Calculated properties

When antisite As on the Ga sublattice in CuAu-type GaInAs2 (μ_tot(q = +1) = 1 μB, μ_tot(q = 0) = 0 μB) is calculated with DD-r2SCAN, the generalised configuration coordinate offset ΔQ between the +1 and 0 charge states is 2.11 amu^½ Å and the largest shift in atomic position between the relaxed +1 and 0 charge states is 0.09 Å.
When an O atom (bonded to 3 In at 1.99 to 2.16 Å) in amorphous indium gallium oxide with an atomic In:Ga ratio of 2:1 (undefected host, quenched structure no. 5) is calculated with LAK on r2SCAN geometries (remark: such values missed their lab check; a learned potential made the glass), the oxygen-17 quadrupolar coupling C_Q is 4.36 MHz.
We ran r2SCAN+rVV10 on the reaction 1/2 H2(g) → H(surface) on H-adsorbed NbN(100) (θ = 10.3 H/nm², initially adsorbate-free surface) (surface unit cell of 0.78 nm²) (remark: not checked against measurements; a rebuilt layer, which a real surface needn't reach) and found that its mean reaction energy between zero coverage and this coverage is -0.12 eV and its interval-averaged reaction energy (coverage from 7.7/nm² to the current coverage) is -0.20 eV.
When the reaction HfH(cyclo[CCHCHCHCH])CpCl* → HfH(cyclo[CCHCHCHCH])Cl* + (Cp)* on Hf/N-terminated HfN(100) is calculated with harmonic transition-state theory on RPBE//rev-vdW-DF2 (remark: the barrier may be far too high, as the path may not begin at the reactant's lowest pose; the saddle is mainly another motion than the bond's breaking), the 200 °C forward rate constant, log10(k/s⁻¹) is 4.2, the 300 °C forward rate constant, log10(k/s⁻¹) is 5.6, the 400 °C forward rate constant, log10(k/s⁻¹) is 6.6 and the log10(k_rev/s⁻¹) at 300 °C, per site at unit coverages is 3.4.